First-principles data

RbTi4GeO2Te2 in #123 was studied in DFT-r2SCAN, where its energy of formation equals -1.7 eV per atom.

Within DFT-PBEsol, Ti7O3 in #173 is found to have a shear modulus of 101 GPa and a Young's modulus of 255 GPa.

Within derived from HSE06, and from the study of self-trapping (r2SCAN+rVV10, with the carrier's self-interaction removed), with any spin-orbit correction, Na3Li(C2O4)2 in P-1 is found to have a computed band gap, with any spin-orbit shift, less the depth of the self-trapped hole's level of 1.55 eV.

Within DFT-r2SCAN, delafossite LaCuO2 (01-12) is found to have an ionization potential of 4.1 eV.

Within DFT-r2SCAN, Ni4InSn3 in Pmmn is found to have a net moment of 0.0 μB per atom.

Within DFT-r2SCAN, KBa2CrTa2O9 in #164 is found to have a bulk modulus of 178 GPa.

Ca9In3O2 in #12 was studied in DFT-r2SCAN, where its elongation of the equilibrium shape equals 1.04, its flatness of the equilibrium shape equals 1.02, its mean surface energy of the equilibrium shape equals 0.76 J/m², its formation energy of a 5 nm particle equals -1.062 eV per atom and its sphericity of the equilibrium shape equals 0.96.

AgCuAuTaTe4 (100) in #111 was studied in r2SCAN+rVV10, where its ionization potential equals 4.6 eV.

Na4RuH6 in P4/mnc (face: (0 0 1)) was studied in DFT-r2SCAN, where its mean surface energy of the equilibrium shape equals 0.52 J/m², its share of the equilibrium shape on its main form of face equals 73 %, its flatness of the equilibrium shape equals 1.06, its elongation of the equilibrium shape equals 1, its sphericity of the equilibrium shape equals 0.91 and its formation energy of a 5 nm particle equals -0.279 eV per atom.

Within DFT-r2SCAN, the (111) surface of CaSi2S5 in C2/m (remark: perhaps lowered by a distortion) is found to have a surface energy of 0.1 J/m².

Within DFT-r2SCAN, La4Rh3Pt9 in Pm-3m is found to have a bulk modulus of 142 GPa.

Within DFT-PBEsol, KBaPt3AuTl2In2 (101) in #6 is found to have a surface energy of 0.6 J/m².

Within DFT-r2SCAN, Fe2GeSi in #123 is found to have an energy of formation of 0.1 eV per atom.

The (103) surface of Ca5Pb2O8 in Immm was studied in DFT-r2SCAN, where its surface energy equals 1.0 J/m².

Mn5Ga12 in #38 was studied in DFT-r2SCAN, where its net moment equals 0.2 μB per atom.

Within r2SCAN+rVV10, InGeTe2 (10-14) in #166 is found to have a surface energy of 0.4 J/m².

K6Bi2O (2-1-13) in #148 was studied in r2SCAN+rVV10, where its surface energy equals 0.3 J/m².

Within DFT-r2SCAN, ZnV3O6 in #146 is found to have a density of 5.24 g/cm³, an energy above competing phases of 39 meV/atom, a cohesive energy of 5.69 eV/atom and a states at Fermi level of 0.62 per eV per atom.

Within RPBE, Th4Si3Bi (01-18) in #166 is found to have an adsorption energy of N by RPBE of -1.28 eV.

Within DFT-r2SCAN, TaO(PO4) in #62 is found to have a density of 4.75 g/cm³, an energy above competing phases of -181 meV/atom and a cohesive energy of 6.43 eV/atom.

Within DFT-r2SCAN, wolframite-type GaTaO4 (110) in #13 (on: cation) (remark: with the H2O split) is found to have an adsorption energy of H2O on a metal or metalloid ion of -2.46 eV and an adsorption energy of H2O on a metal or metalloid ion less that of NH3 of 0.01 eV.

Within r2SCAN+rVV10, Lu5Se6S2 (100) in #212 is found to have an ionization potential of 5.7 eV.

Ni2Pd4GaSi5 in #26 was studied in DFT-r2SCAN, where its bulk modulus equals 165 GPa.

Within DFT-r2SCAN, Li3MgCd2Te3Br3 in #31 is found to have a volume of 31 Å³ per atom.

Mn5B2As in #140 was studied in DFT-r2SCAN, where its net moment equals 1.4 μB per atom.

NbGa2Al in #119 was studied in r2SCAN+rVV10, where its shear modulus equals 109 GPa and its Young's modulus equals 260 GPa.

Within DFT-r2SCAN, a neutral Se vacancy in Ti4MoSe4 in #87 (Se-rich) is found to have a defect formation energy of 3.9 eV.

Within DFT-r2SCAN, Mo7Se8 in #2 is found to have an energy of formation of -0.5 eV per atom.

Within DFT-r2SCAN, Na3Ba3Ca3ScB6N12 in R3m is found to have a computed least direct gap of 2.33 eV.

BaCuScS3 in Cmcm was studied in DFT-r2SCAN, where its volume equals 21 Å³ per atom.

CdBeSiTe4 in #82 was studied in r2SCAN+rVV10, where its computed least direct gap equals 2.07 eV.

anatase HfO2 (101) was studied in DFT-r2SCAN, where its ionization potential equals 7.5 eV.